Computed values

- cubic HfMnCoSn (F-43m, no. 216): GGA-PBEsol electronic DOS in a window of about ±0.2 eV centered on the Fermi energy 0.284 states/eV per atom, Fermi velocity averaged over the Fermi surface 1.610 10⁵ m/s, Voigt–Reuss–Hill shear modulus 102.7 GPa, VRH-averaged elastic modulus E 260.8 GPa, second-order elastic constant C11 324.5 GPa, second-order elastic constant C12 120.7 GPa
- triclinic ordered Zn₀.₈Hg₀.₂Se₀.₂Te₀.₈ (P1, no. 1), (001) in-plane biaxial strain of +0.8%: GGA-PBEsol average electron effective mass 0.06 mₑ